First-principles data

Task: estimate the PET-OMat-S (machine-learned potential) result for hexagonal Pd3Ge2 (space group P-6m2).
Answer: mean atomic volume 17 Å³ per atom

Q: What does LDA give for orthorhombic CoPd2Si6 (space group Immm)?
A: The mean atomic volume is 14 Å³ per atom.